## LaBi₃Ge₃Se₉S₃ (space group R3c, #161)
DFT (r2SCAN) results
formation energy: -0.51 eV per atom

## Mo2O3 (space group R-3c), temperature: 300
Boltzmann equation in r2SCAN+U results
remark: without scattering by spins
mean lattice thermal conductivity in r2SCAN+U at 300 K: 29.9 W/(m K)
lattice thermal conductivity in its worst direction at 300 K by the Boltzmann equation in r2SCAN+U: 24.39 W/(m K)
ratio of the best direction's lattice thermal conductivity to the worst's at 300 K by the Boltzmann equation in r2SCAN+U: 1.68

## ordered In₀.₇₅Ga₀.₂₅Te₀.₂₅Se₀.₇₅ (space group R3m, #160)
DFT (r2SCAN) results
formation energy: -0.62 eV per atom

## CdIr₃O₈ (space group Cmmm, #65)
DFT (r2SCAN) results
bulk modulus: 233 GPa